monoclinic AsCa4P7 (Cm) | MACE-MPA-0 (machine-learned potential) | atomic volume 21 Å^3/atom
tetragonal SbSc4Te3 (I4/mmm), (100) facet, 5.8 Å slab | DFT (PBEsol) | work function Φ 3.8 eV
TiMnO4 (P21/c), neutral Mn vacancy, 36-atom cell, from the pure elements | DFT (PBEsol) | energy of formation 8.6 eV
hexagonal Au3Ag2Bi3 intermetallic (P6_3/mcm), neutral antisite silver on the gold sublattice (Ag_Au), 32-atom supercell | r2SCAN meta-GGA (remark: doubtful: the cells may differ in a second way, such as a distortion that only some of them made, so their differences needn't come from the stated change) | average outward displacement of the defect's nearest neighbors -0.026 angstrom | largest displacement of a host atom 0.252 angstrom
monoclinic Sb2Se3Te2 (C2/m) | HSE06+D3(BJ) | atomic volume 28 Å^3/atom
monoclinic Ge3Mo2Si3Ti (C2) | r2SCAN-L | near-Fermi-level density of states (DOS, window half-width ≈ 0.4 eV) 0.365 states/eV per atom
orthorhombic Ti2Co3NiAl10 intermetallic (Amm2) | MACE-MPA-0 (machine-learned potential) | atomic volume 14 Å^3/atom
orthorhombic In4N2PSb (Amm2) | HSE06 hybrid DFT | near-Fermi-level density of states (DOS, window half-width ≈ 0.4 eV) 0.125 states/eV per atom
LaIrIn2 (Cmcm), (001) surface, 4.1 Å film | r2SCAN-L (remark: doubtful: it includes the strain energy of another functional's geometry) | surface formation energy 1.1 J m⁻²
tetragonal HfCoAl5 intermetallic (P4/mmm), neutral hafnium monovacancy (V_Hf), 28-atom simulation cell, with respect to the elemental phases | r2SCAN meta-GGA | energy of formation 1.8 eV
trigonal AgCuAl4 intermetallic (P3m1), (11-20) facet, 4.2 Å slab | HISS (remark: doubtful: the cells may differ in a second way, such as a distortion that only some of them made, so their differences needn't come from the stated change) | near-Fermi-level density of states (DOS, window half-width ≈ 0.2 eV) 0.398 states/eV per atom
hcp Au (P63/mmc) | DFT-LDA | near-Fermi-level density of states (DOS, window half-width ≈ 0.2 eV) 0.297 states/eV per atom | average electron speed at the Fermi level 12.75 10⁵ m/s
ZrS2Br2, sheet | BEEF-vdW | electron affinity (EA) 4.9 eV
monoclinic Gd3O3Sb (C2/m) | DFT (PBEsol) (remark: not the ground state) | near-Fermi-level density of states (DOS, window half-width ≈ 0.4 eV) 1.838 states/eV per atom | spin polarisation of the electronic states near the Fermi level -96.03 % | highest spin moment of any atom 6.818 Bohr magnetons
BiSb3Te3 (C2/m), Se substituting for Te (next to 3 Bi and 3 Sb), 1 in 18 | r2SCAN+rVV10+SOC (remark: doubtful: it includes the strain energy of another functional's geometry) | ΔE_sub -0.2 eV
PdNi4, (110) film, about 9 Å thick ({100} on the underlying cubic axes), with Pt for the outermost Pd | HSE06 hybrid DFT (remark: doubtful: the run may have ended in a false, metastable or unconverged electronic or spin state) | magnetic moment per atom 0.8 μB/atom